Y5ScP2As3Sb (space group Cm)
functional: DFT-r2SCAN
compression modulus: 80 GPa

InMn (space group P4/mmm)
functional: SevenNet-0 (machine-learned potential)
compression modulus: 81 GPa

CaCsAt₃ (space group Cmcm)
functional: DFT-PBEsol
compression modulus: 15 GPa

ZrSc₄N₄ (space group I4/m)
functional: DFT-PBEsol
compression modulus: 179 GPa

InAl5Te3Se3 (space group Cm)
functional: PET-OMAD-S+D3(BJ) (machine-learned potential)
compression modulus: 28 GPa

GaZn₃Pt₄ (space group I4/mmm)
functional: DFT-PBEsol
compression modulus: 204 GPa

RhLaSr₂ (space group R3m)
functional: DFT-PBEsol
compression modulus: 21 GPa

Bi₆O₈S (space group R3̄)
functional: MACE-MPA-0 (machine-learned potential)
compression modulus: 32 GPa

Mo₃VNb (space group Cmcm)
functional: PET-MAD-S 1.6 (machine-learned potential)
compression modulus: 167 GPa

Ni6Mn5Fe (space group C2/m)
functional: MEAM (force field)
compression modulus: 162 GPa

AlAg₂Au₅ (space group Pbam)
functional: EAM (force field)
compression modulus: 141 GPa

VNbO₅ (space group P2₁/m)
functional: CHGNet 0.3.0 (machine-learned potential)
compression modulus: 102 GPa

HgMg₃TeSe₃ (space group R3m)
functional: PET-OMat-S (machine-learned potential)
compression modulus: 41 GPa

PdSrSb (space group P6̄m2)
functional: DFT-PBEsol
compression modulus: 60 GPa

GaAg₂Ca₃ (space group P4/mmm)
functional: DFT-PBEsol
compression modulus: 42 GPa

NaCu3ZrSe2S2 (space group Cmm2)
functional: DFT-r2SCAN
remark: doubtful: the cell is unstable against strain in DFT
compression modulus: 44 GPa